compound & symmetry & system & method & calculated band gap [eV] & experiment \\
\hline
AsCu$_{3}$S$_{4}$ & #215 & uniaxially strained by +2% along [001] & HSE06 & 0.00 & unstrained AsCu3S4 (phase not stated): band gap = 1.24 eV (298 K) \\
corundum-type In$_{2}$O$_{3}$ & #167 & - & DSH & 3.53 & optical gap = 3.7 eV (corundum (α)) \\
Ge$_{2}$PtZr & #129 & 8 GPa & PBEsol & 0.00 & - \\
MoSe$_{3}$Te$_{3}$W$_{2}$ & #156 & 2 GPa & optB88-vdW & 0.00 & - \\
HfPt$_{3}$Se$_{10}$Sn & #156 & - & rVV10 & 0.00 & - \\
Mg2HgZnS4 & Cm & - & r2SCAN0 & 3.31 & - \\
BrH phase III & #36 & - & rev-vdW-DF2 & 4.43 & - \\
BiSbTe$_{3}$ & #12 & - & HSE06+D3 & 0.55 & - \\
Ag2ZnSiSSe3 & Cc & - & PBEsol & 0.31 & - \\
Mg4RhPd2Ag & R-3m & - & HSE03 & 0.00 & - \\
BaGe$_{3}$O$_{4}$ & #190 & +2.4% biaxial strain parallel to (10$\bar{1}$0), zero out-of-plane strain & HSE06 & 3.20 & - \\
C10H10Cl2HgN6O2 & P-1 & at 1.5 GPa & r2SCAN+D3(BJ) & 2.37 & - \\
Bi$_{2}$Se$_{7}$Sr$_{2}$ & #74 & - & PBEsol & 0.00 & - \\
Li2CaMgI6 & R3 & - & DD-RSH-CAM & 5.23 & - \\
Co$_{3}$Ti$_{2}$Zr & #123 & with the lattice vectors of Hf$_{2}$ZrCo$_{3}$ & PBEsol & 0.00 & - \\
Pb2Sc2S3Po2 & P-3m1 & - & N12-SX & 0.00 & - \\
AgMnS2 & P63/mmc & - & PBEsol+DMFT & 0.00 & - \\
Ag4InBi & F-43m & - & PBEsol & 0.00 & - \\
GeSn$_{4}$Te$_{5}$ & #79 & under biaxial strain of +3% in the (001) plane & MVS & 0.84 & - \\
CaFH & #129 & - & DSH & 5.42 & - \\
Ag$_{2}$MgSe$_{4}$Sn & #121 & - & TPSSh & 0.88 & - \\
Co$_{4}$Ir$_{3}$ & #160 & uniaxially strained by +2% along [1$\bar{1}$00] & HSE06 & 0.00 & - \\
VRe & Imma & - & SCAN & 0.00 & - \\
CoGeMn & #194 & - & PBEsol & 0.00 & - \\